[r2SCAN ΔSCF on r2SCAN+rVV10 geometries] bare monoclinic ZrO2(-111), surface Zr atom (bonded to 6 O, and to Cl of the adsorbate; 1.4 Å below the adsorbate-free surface's top heavy atom; one of 2 alike) beside reacted AlCl3 (split into AlCl2 (on O and Zr) and Cl (on Zr)), coverage 0.75 per nm² (remark: its lab check passed, but had no case like this; other products may be lower; less sure for a transition metal in a compound): core-level Zr 3d5/2 binding-energy shift (relative to the substrate's own line) = 0.01 eV, initial-state part of the Zr 3d5/2 shift (relative to the substrate's own line) = -0.03 eV, final-state (screening) part of the Zr 3d5/2 shift (relative to the substrate's own line) = 0.04 eV